GGA-PBEsol predicts that InGa4PAs4 in Cm has an effective mass of electrons of 0.03 m_0.
GGA-PBEsol predicts that B2 Cd1 O6 Sr2 in C2/m, No. 12 has an effective mass of electrons of 0.45 m_0.
r2SCAN+rVV10 predicts that Cs1 O4 Rb2 Tc1 in I-4, No. 82 (remark: doubtful: it relaxed to a cell whose proportions differ from the given one's by over 8%) has an effective mass of electrons of 1.57 m_0.
r2SCAN+rVV10 gives Ge1 In4 O14 Si3 in Pm, No. 6 an effective mass of electrons of 0.32 m_0.
r²SCAN predicts that Cs2 F6 K3 Li1 in C2, No. 5 has an effective mass of electrons of 0.59 m_0.
GGA-PBEsol predicts that NaIrS2 in P3m1 has an effective mass of electrons of 0.36 m_0.
r²SCAN gives K1 Li2 Sb1 in Fm-3m, No. 225 an effective mass of electrons of 0.47 m_0.
TASK predicts that Ag2 Cu1 P1 S4 in I-4, No. 82 has an effective mass of electrons of 0.30 m_0.
SG4 predicts that GaAl5N5P in R3 has an effective mass of electrons of 0.25 m_0.
GGA-PBEsol gives Ba4 Cl3 H4 I1 in I4mm, No. 107 an effective mass of electrons of 0.53 m_0.
rSCAN predicts that NaAlS2 in C2 has an effective mass of electrons of 0.43 m_0.
r²SCAN gives Cl2 I4 Sn1 Zr1 in P-1, No. 2 an effective mass of electrons of 0.41 m_0.
GGA-PBEsol gives Ce1 O4 Sn1 in P4/mmm, No. 123 ((1,1) superlattice) an effective mass of electrons of 0.27 m_0.
HSE12 predicts that AgAl2O3Br in Cm has an effective mass of electrons of 0.36 m_0.
LDA gives O3 V1 Zn1 in Cmcm, No. 63 an effective mass of electrons of 1.55 m_0.
HLE16 predicts that Be3Cd2Zn2Se7 in R3m has an effective mass of electrons of 0.25 m_0.
AM05 gives RbK3Na4S4 in I4mm an effective mass of electrons of 0.30 m_0.
r2SCAN+SOC gives Fr2 H4 Mg1 in I4/mmm, No. 139 an effective mass of electrons of 0.40 m_0.
vdW-DF3-opt2 gives Ag1 I1 O3 in R3m, No. 160 an effective mass of electrons of 0.51 m_0.
HSE predicts that P2 Rh2 Sr1 in P3221, No. 154 has an effective mass of electrons of 0.46 m_0.
r2SCAN-L gives Ga1 In1 S1 Se1 in Cm, No. 8 an effective mass of electrons of 0.29 m_0.
GGA-PBEsol gives CdPbTeO6 in P312 an effective mass of electrons of 0.18 m_0.
r²SCAN predicts that PbCd4SeTe4 in R3m has an effective mass of electrons of 0.33 m_0.
GGA-PBEsol gives Ba2 Br1 Cl1 H2 O2 in P3m1, No. 156 an effective mass of electrons of 0.39 m_0.